First-principles data

[ωB97M-V//ωB97X-D3(BJ)] gaseous ScH(iPr)2, name: hydridodiisopropylscandium: E(cation, optimized) − E(cation, neutral geometry) = -0.68 eV